First-principles data

Formula  Symmetry  System  Method  Remark  Result  observed
CdMg4Se3Te2  Cm, #8  -  r²SCAN+rVV10  -  hole mass (harmonic mean over directions) 0.588 m_e  -
AlGeLiO6Si  P2, #3  -  DFT (PBEsol)  -  hole mass (harmonic mean over directions) 2.466 m_e  -
wurtzite TeZn  -  -  WC  -  hole mass (harmonic mean over directions) 0.228 m_e  TeZn (F-43m): hole mass 0.6 m_e (300 K)
Cd2Pb3S5  I4/mmm, #139  -  DFT (PBEsol)  -  hole mass (harmonic mean over directions) 0.214 m_e  -
Cu2AuInTiSe4  P-42m  -  vdW-DF-cx  doubtful  hole mass (harmonic mean over directions) 0.741 m_e  -
AsCdSbSr2  Cmc21, #36  -  r2SCAN meta-GGA  -  hole mass (harmonic mean over directions) 0.368 m_e  -
AlN  Fm-3m, #225  -0.75% uniaxial strain along [001]  r2SCAN meta-GGA  -  hole mass (harmonic mean over directions) 0.620 m_e; energy relative to the unstrained cell 0.607 meV/atom; uniaxial stress, positive in tension -2.957 GPa  -
NiAs-type BaO  P63/mmc  -  DFT (PBEsol)  doubtful  hole mass (harmonic mean over directions) 1.099 m_e  -